interfacial C interstitial in the coincidence cell of tetragonal MoSi$_{2}$(110) on N-terminated WC-type TaN(0001), 1 solute per 0.71 nm², 4:9 surface unit cell match, twist angle 0.1°, TaN strain 2.8% and 2.5% by RPBE (remark: the same calculation in r2SCAN missed its lab check; an idealized interface, with no sites tried inside the TaN; the fracture surfaces are metastable) → Rice-Wang embrittlement energy per solute atom, signed negative for embrittlers and positive for cohesion enhancers, solute ending up on the MoSi$_{2}$ fracture surface -1.14 eV
substitutional S_Si at the coincidence boundary between B20 CoSi (001) and bcc Ta (110), 1.15 nm² of interface per solute atom, supercell with 6:15 surface cells, rotation angle 1°, in-plane strains in Ta of 2.7% and -3.2% by RPBE (remark: the same calculation in r2SCAN missed its lab check; an idealized interface, with no sites tried inside the Ta; the interface was relaxed in a higher electronic state; the host has moments that may be an artifact; the conductor would break within itself first) → Rice-Wang embrittlement energy per solute atom, signed negative for embrittlers and positive for cohesion enhancers, solute ending up on the CoSi fracture surface -0.69 eV
antimony at the [1$\bar{1}$0] tilt Σ3 (111) symmetric coincidence-site-lattice grain boundary in BCC Mo, one segregated atom for every 0.69 nm² of boundary by r2SCAN (remark: only its sign was checked against measurements) → Rice-Wang change in work of separation per solute atom, solute at its most stable site on either fracture surface (negative if embrittling) -2.04 eV, change in work of separation per area, solute in the most favourable surface site on either side of the fracture -0.48 J/m2
Ti substitution for Si at the (111) TB in MnP-type NiSi, one segregated atom for every 1.14 nm² of boundary by PBEsol (remark: not checked against measurements; the cut leaves faces that lie above the crystal's plain ones) → Rice-Wang change in work of separation per solute atom, solute at its most stable site on either fracture surface (negative if embrittling) -0.29 eV